DFT results

Crystal, Space group, Method, Remark, Result
Cu2RhSiSe4, I-42m, DFT-HSE06, -, maximum on-site magnetic moment 1.67 Bohr magnetons; magnetization 0.00 T; magnetic energy difference ΔE = E_other − EFM (lowest-energy other order) -92 meV per magnetic atom
MnFe₃Pd₅, C2, DFT-r2SCAN, the magnetic order is undecided, maximum on-site magnetic moment 4.07 Bohr magnetons; magnetization 0.55 T; magnitude of the spin polarisation P at the Fermi energy 47 %; magnetic energy difference ΔE = E_other − EFM (lowest-energy other order) 0.0 meV per magnetic atom
Ga₂CrS₄, C2/m, r2SCAN+rVV10, the magnetic order is undecided, maximum on-site magnetic moment 3.27 Bohr magnetons; magnetization 0.00 T
Ba₃RuO₅, P4/mmm, DFT-r2SCAN, the magnetic order is undecided, maximum on-site magnetic moment 1.11 Bohr magnetons; magnetization 0.16 T; magnitude of the spin polarisation P at the Fermi energy 90 %; magnetic energy difference ΔE = E_other − EFM (lowest-energy other order) 0.0 meV per magnetic atom